DFT results

- Mg2VBr6 (C2/m), sheet, 1 layer: r2SCAN conduction band minimum below the vacuum level 3.0 eV
- CuMn2As2O8(001) surface (P-1, #2), film thickness 12.3 Å: r²SCAN+rVV10 magnetic moment 0.8 μ_B/atom
- Mg2HgBe3Te6 (Cm, #8): HSE06 hole effective mass (harmonic mean over directions) 0.427 m0
- Zn4PtHf5(101) surface (P4/mmm, #123), film thickness 6.5 Å: PBEsol electron work function 4.2 eV
- Al11PdLa (P-1, #2), neutral Al vacancy (VAl) (next to 10 Al), 26-atom supercell: OFR2 electronic DOS in a window of about ±0.4 eV centered on the Fermi energy 0.427 states/eV per atom
- MnFe6PtNi2 (P4mm): HSE06 ΔEf -0.1 eV/atom
- BiPd2Sr (R-3m, #166), neutral Pd interstitial (Pd_{i}), 32-atom supercell: HSE06 electronic DOS in a window of about ±0.4 eV centered on the Fermi energy 0.345 states/eV per atom
- Ti3Fe (Pm-3n): r2SCAN crystallographic density Dx 5.635 g cm⁻³, average nearest-neighbor distance 2.522 Å, lattice parameter a 4.899 Å, mean separation ⟨d⟩ between titanium and its 14 closest neighbors 2.846 Å
- Hf6Sb2As(10-10) surface (P-62m, #189), film thickness 19.4 Å: PBEsol calculated energy band gap 0.0 eV
- Fr2ThI6 (P-3m1), (0001) surface, 13.7 Å film: HSE06 ionization energy 6.5 eV
- Zr4SiC2 (Cmcm, #63), B on the C site (BC), 1 out of 8: PET-OMat-S (machine-learned potential) energy of substitution 0.9 eV
- CaTcF6 (Fm-3m), (110) surface, 8.8 Å film: mBEEF electronic DOS in a window of about ±0.2 eV centered on the Fermi energy 1.515 states/eV per atom
- Y3Sb2Se (P-3m1), I substituting for Se, 1 in 4: PET-MAD-S 1.6 (machine-learned potential) energy of substitution 2.2 eV
- AsNbO4 (P-1, #2): DSH calculated maximum bandgap in the neighbourhood of the Fermi energy 4.558 eV, calculated HOMO-LUMO gap 4.558 eV
- ReNbS4 (P-1, #2), Ta on the Nb site (TaNb), 1 out of 6: r²SCAN+D3(BJ) (remark: doubtful: the cells may differ in a second way, such as a distortion that only some of them made, so their differences needn't come from the stated change) energy of substitution -0.1 eV
- AuCu2Zn (I4/mmm), (100) surface, 7.5 Å film: PBEsol surface formation energy 1.5 J/m^2